Simulation summary

With DFT (LDA), we obtain for neutral Hᵢ in KCuF₃ (Pm-3m) (cell size N_atoms = 40) a density of states within about 0.4 eV of the Fermi energy of 0.333 states/eV per atom.
Calculations on Hg2ZnSTe2 (Cm) with B1WC yield a calculated largest energy gap near the Fermi level of 0.546 eV and a calculated electronic gap between occupied and empty levels of 0.546 eV.
With r2SCAN+rVV10+SOC, we obtain for Zn substituting for Cu (6-fold site) in LaCu7O12 (Im-3) (1 in 14) a density of states within about 0.4 eV of the Fermi energy of 0.353 states/eV per atom.
Calculations on W substituting for Ge in α-quartz GeO2 (P3121) (1 in 9) with DFT-PBEsol (remark: doubtful: the moment doesn't fit the electron count, so bands are partly filled on this k-mesh) yield a total spin magnetic moment of the cell of 1.29 Bohr magnetons and a maximum atom-resolved spin moment of 0.493 Bohr magnetons.
Calculations on BaCoF₆ (R-3m) with DFT-HSE06 yield an atomic volume of 14.3 A^3/atom.
With DFT (LDA), we obtain for the (001) K₂TlBr₃ surface (Immm) (20.9 Å thick) a calculated E_gap of 3.31 eV.
Calculations on Si(C) in Ti₃ZnCN (P-3m1) (1 out of 8) with SevenNet-0 (machine-learned potential) yield a ΔE_sub of 3.12 eV.
Calculations on SrSnS₂ (P2₁/m) with DFT-PBEsol yield a closest atom–atom distance of 2.729 Å.
With vdW-DF2, we obtain for a 2D sheet of InTe (R-3m) (2 monolayers) a CBM depth below vacuum of 5.16 eV.
With EV93, we obtain for a 2D sheet of ScGeBiTe₄ (R3m) (1L) (remark: doubtful) a CBM depth below vacuum of 4.36 eV.
Calculations on the (001) surface of CdAs2 (P41212) (20.6 Å film) with DFT-PBEsol yield a CBM depth below vacuum of 3.66 eV.
Calculations on Cl(B) in Hf₂Ru₆B (Fm-3m) (1 out of 4) with DFT-r2SCAN yield a length of lattice vector a of 8.044 Å, an average bond length at the dopant site (6 nearest neighbors) of 2.184 Å and a volumetric strain based on volume per atom of 1.643 %.
Calculations on neutral V(Sr) in Ba₂SrIn (P4mm) (cell size N_atoms = 32) with DFT-HSE06 yield a density of states within about 0.4 eV of the Fermi energy of 0.990 states/eV per atom.
With r2SCAN+D3(BJ), we obtain for Ca4Ag4Te4I3Cl (Cm) an atomic volume of 31.3 A^3/atom.
Calculations on the (100) surface of AgIn8 (I4/mmm) (14.7 Å film) with DFT (LDA) yield a work function Φ of 4.16 eV.
Calculations on a neutral Zr-on-Ti antisite in Zr2TiAl3 (P63/mmc) (36-atom cell, from the pure elements) with BEEF-vdW (remark: doubtful: it includes the strain energy of another functional's geometry) yield a defect formation enthalpy ΔH_f of 0.56 eV.